Calculated properties

At the Eliashberg theory (on r2SCAN's linear response, with PBEsol's spin-orbit correction) level, HfZrN2 in R-3m shows a γ (r2SCAN, with SOC correction if any) of 5.48 mJ/(mol K²), an anisotropic Eliashberg Tc with the r2SCAN functional (incl. SOC correction, if any) of 13.5 K, a total EPC strength of 0.87, an isotropic Eliashberg T_c (r2SCAN, SOC-corrected where applicable) of 12.7 K, a relative width of the superconducting gap distribution on the Fermi surface in r2SCAN, with any spin-orbit coupling correction of 47 % and a clean-limit λ_L (r2SCAN, SOC-corrected where applicable) of 35 nm. According to r2SCAN with the coupling to phonons, B2 RuAl in Pm-3m (spin-orbit: if heavy) has a γ (r2SCAN, with SOC correction if any) of 5.04 mJ/(mol K²). At the r2SCAN with the coupling to phonons level, La₄P₂Br₃ in P3̄m1, #164 shows a γ (r2SCAN, with SOC correction if any) of 14.23 mJ/(mol K²). At the r2SCAN with the coupling to phonons level, C15 ScNi₂ shows a γ (r2SCAN, with SOC correction if any) of 5.56 mJ/(mol K²). According to r2SCAN with the coupling to phonons, Ti₃InC₄ in Pm3̄m, #221 has a γ (r2SCAN, with SOC correction if any) of 6.51 mJ/(mol K²). At the r2SCAN with the coupling to phonons level, Y₃Zn₄Si₄ in Immm, #71 shows a γ (r2SCAN, with SOC correction if any) of 9.05 mJ/(mol K²). At the Eliashberg theory (on r2SCAN's linear response, with PBEsol's spin-orbit correction) level, Pd5GaBi in P4/mmm shows a γ (r2SCAN, with SOC correction if any) of 5.05 mJ/(mol K²), an anisotropic Eliashberg Tc with the r2SCAN functional (incl. SOC correction, if any) of 0.0 K, a total EPC strength of 0.20, an isotropic Eliashberg T_c (r2SCAN, SOC-corrected where applicable) of 0.0 K, a λ × mean-squared phonon energy from r2SCAN (SOC correction included, if any) of 30 meV² and a logarithmic average phonon frequency ω_log of 10.0 meV. According to Eliashberg theory (on r2SCAN's linear response, with PBEsol's spin-orbit correction), Zr6PtBi2 in P-62m has a γ (r2SCAN, with SOC correction if any) of 19.05 mJ/(mol K²), an anisotropic Eliashberg Tc with the r2SCAN functional (incl. SOC correction, if any) of 0.3 K, a total EPC strength of 0.40, a superconducting transition temperature from isotropic Eliashberg theory of 0.3 K, a clean-limit λ_L (r2SCAN, SOC-corrected where applicable) of 75 nm and a ξ_0 (clean limit) of 1410.1 nm.